Computed values

Task: estimate the PBEsol result for a Cl_I center in Sr₂H₂BrI (No. 99) (1 out of 8).
Answer: calculated widest gap near the Fermi level 3.322 eV and calculated gap between filled and empty levels 3.322 eV

Q: What does r2SCAN-L give for a Mo_Si center in Mg₂SiO₄ (No. 164) (1 out of 6)?
A: The net spin moment of the cell is 2 μB and the largest spin moment on one atom is 1.589 μB.

Task: estimate the PBEsol result for a neutral Fe vacancy (site 3 of 3) in Ti4Fe3Pd (P4/mmm) (32-atom cell).
Answer: density of states within about 0.4 eV of the Fermi level 0.913 states/eV per atom, net spin moment of the cell 0.000 μB and largest spin moment on one atom 0.000 μB

Q: What does optB88-vdW give for Pd substituting for Cu in T′-La2CuO4 (I4/mmm) (1 in 5) (remark: doubtful: it includes the strain energy of another functional's geometry)?
A: The substitution energy is 0.35 eV.

Q: What does PET-MAD-S 1.6 (machine-learned potential) give for intermetallic TaW₃Mo₈ (No. 71)?
A: The energy of formation is -0.05 eV per atom.

Q: What does WC give for a Se_Zn center in ecandrewsite (TiZnO₃) (1 out of 8) (remark: doubtful: it includes the strain energy of another functional's geometry)?
A: The substitution energy is 4.39 eV.

Q: What does r2SCAN+D3(BJ) give for a Si_Al center (next to 1 Al and 3 Te) in GaAl₂Te₃ (gallium aluminum telluride) (No. 12) (1 out of 12)?
A: The lattice constant a is 17.99 Å, the lattice constant b is 4.056 Å, the lattice constant c is 10.64 Å, the mean distance from the doped site to its 4 nearest neighbours is 2.560 Å and the change in volume per atom is -0.926 %.

Task: estimate the r2SCAN result for a Ge_Al center in L21 AlCu₂Ti (1 out of 8).
Answer: lattice constant a 5.981 Å, mean distance from the doped site to its 8 nearest neighbours 2.622 Å and change in volume per atom -0.009 %

Task: estimate the PBEsol result for a Nb_Mo center (site 1 of 3) in Ti₅Mo₃N₄ (titanium molybdenum nitride) (No. 25) (1 out of 6).
Answer: substitution energy -0.77 eV

Q: What does HSE06 give for intermetallic BaRh₂Zn (11-20) (No. 166) (6.6 Å slab)?
A: The density of states within about 0.2 eV of the Fermi level is 0.327 states/eV per atom.

Q: What does PBEsol give for a (100) film of CaAuZn3 (about 8 Å thick, with Cu for the outermost Au)?
A: The work function is 3.58 eV.

Q: What does HSE06 give for a (10-10)-oriented surface of LiTl₂TiCl₆ (lithium thallium titanium chloride) (No. 164) (11.9 Å slab)?
A: The surface energy is 0.05 J/m².

Task: estimate the GAM result for a (0 1 0)-oriented surface of MgSc₅Se₆ (magnesium scandium selenide) (No. 12) (11.5 Å slab) (remark: doubtful: it includes the strain energy of another functional's geometry).
Answer: surface energy 0.62 J/m²

Task: estimate the HISS result for a (11-20)-oriented surface of RbSnInCl₆ (rubidium tin indium chloride) (No. 149) (7.0 Å slab).
Answer: calculated smallest direct gap 5.070 eV

Task: estimate the r2SCAN result for a V_O[0] center (next to 2 Nb and 1 Zr) in NbZrNO₃ (No. 4) (24-site supercell).
Answer: calculated widest gap near the Fermi level 1.828 eV and calculated gap between filled and empty levels 0.489 eV

Q: What does PBEsol give for a Zn_Cd center in Hg₂CdSTe₂ (No. 8) (1 out of 6)?
A: The substitution energy is -0.08 eV.

Q: What does MS-PBEl give for a Ru_Rh[0] center in YRuRh₂C (yttrium ruthenium rhodium carbide) (No. 123) (30-site supercell)?
A: The density of states within about 0.4 eV of the Fermi level is 0.505 states/eV per atom.

Task: estimate the r2SCAN result for SrCaMgAsSb (Cmc21).
Answer: calculated band gap 1.35 eV

Task: estimate the HSE06 result for a Sn_Pb center (next to 5 S and 1 Se) in Pb₃S₂Se (No. 123) (1 out of 12) (remark: doubtful: it includes the strain energy of another functional's geometry).
Answer: substitution energy 0.35 eV

Task: estimate the PET-OMAD-S (machine-learned potential) result for intermetallic Mg₈ScPt₆ (No. 148).
Answer: lowest optical phonon at the zone centre (negative if imaginary) 78.95 cm⁻¹

Task: estimate the PET-OMAD-S (machine-learned potential) result for a Cd_Ru center in intermetallic RuAl₂ (No. 139) (1 out of 16).
Answer: substitution energy 3.31 eV

Q: What does HISS+SOC give for K₂HOBr (1 0 0) (No. 11) (12.6 Å slab)?
A: The calculated smallest direct gap is 5.397 eV.

Task: estimate the HSE06 result for a neutral Ge interstitial in BeCu2GeTe4 (I-4) (40-atom cell) (remark: doubtful).
Answer: calculated widest gap near the Fermi level 0.629 eV

Q: What does HSE03 give for the (110) surface of Ra2SrPtO6 (Fm-3m) (12.1 Å film)?
A: The calculated band gap is 0.00 eV.